First-principles data

- Ge2SeSnTe2 in P3m1: PET-OMAD-S (machine-learned potential) min. optical phonon freq. at Γ (imag. as negative) 60.18 cm⁻¹
- beta-quartz BeF2: PBE+D3(BJ) calculated E_gap 8.18 eV